DFT results

Crystal, Space group, Case, Functional, Remark, Result
ordered In₀.₇₅Ga₀.₂₅N, Cm, -, r²SCAN's bands fitted to HSE06's (with spin-orbit coupling), -, input bandgap (HSE06+SOC) 1.02 eV
Co₂Na₃SbO₆, C2/m, -, r²SCAN+U, without scattering by spins, "κL along a at 300 K (BTE, r2SCAN+U) 8.73 W/m·K; lattice contribution to the thermal conductivity along b at 300 K (Peierls–Boltzmann equation, r2SCAN with a Hubbard U correction) 7.84 W/m·K; lattice thermal conductivity along the c axis at 300 K (BTE, r2SCAN+U) 5.70 W/m·K; lattice thermal conductivity along the most conductive direction at 300 K (BTE, r2SCAN+U) 8.74 W/m·K; orientation-averaged κph at 300 K with all elements monoisotopic (Boltzmann transport, r2SCAN with a Hubbard U correction) 7.34 W/m·K"
Mg3NiO4, R-3m, wavelength: 193, "HSE06 with independent particles, at long wavelengths", -, "n(0) (HSE06, IPA) 1.77; long-wavelength birefringence in the independent-particle approximation with HSE06 bands 0.005"
CrGeO₄, I4₁md, -, r²SCAN+U, -, largest local moment 1.84 μB; saturation magnetization 0.41 T; absolute spin polarisation at the Fermi level 100 %; energy change from FM to the most stable non-FM ordering 30 meV per magnetic atom